{"compound": "RaH2", "space_group": "P63/mmc", "method": "r2SCAN meta-GGA", "hole effective mass m_h* in the (001) plane [mₑ]": 0.49, "c-axis hole mass m_h,c [mₑ]": 1.6}